Simulation summary

Formula, System, Theory, Remark, Ti 2p3/2 binding energy shift relative to the substrate peak [eV], ΔBE_initial(Ti 2p3/2) vs. substrate peak [eV], Final-state (screening) contribution to the Ti 2p3/2 binding energy shift from the substrate line [eV]
NH-terminated TiN(111) (1 ML of NH on the sites of the next N layer), surface Ti atom (bonded to 6 N; 1.1 Å below the surface's top heavy atom; one of 12 alike), r²SCAN ΔSCF on r²SCAN+rVV10 geometries, "its lab check passed, but had no case like this; an idealized termination", 0.20, 0.04, 0.16